Simulation summary

L10 FeNi, neutral Vac_Fe center, biaxially strained by -4.5% in the (001) plane, cell of 32 atoms by GGA-PBEsol -> mean outward shift of the defect site's first shell of neighbours -0.042 Å, largest shift of a host atom 0.125 Å
(110) D03 Fe₃Si surface, 7.9 Å thick film by GGA-PBE -> net magnetic moment 1.47 μB per atom
TeSe in P3₂21, neutral Vac_Se center, 24-atom host supercell, Se-rich regime by SevenNet-l3i5+D3(BJ) (machine-learned potential) -> formation energy 0.28 eV
antiferrodistortive TiSrO₃ by GGA-PBE -> lattice constant a 5.564 Å, lattice constant c 7.900 Å, density 4.984 g/cm³, mean distance to the nearest neighbour 2.115 Å, shortest distance between two atoms 1.973 Å [expt.: a = 5.51, c = 7.798 Å (tetragonal, below 105 K); TiSrO3 (Pm-3m): density 5.122 g/cm³ (293 K)]